First-principles data

formula, symmetry, functional, remark, energy of mixing from GaAlBi2 and GaAlAs2 in the P-4m2 structure [meV/atom]
GaAlBiAs (gallium aluminum bismuth arsenide), "I212121, orthorhombic", PBEsol, -, 25.65
Ga2Al2Bi3As (gallium aluminum bismuth arsenide), "Fmm2, orthorhombic", PBE, doubtful: it includes the strain energy of another functional's geometry, 25.65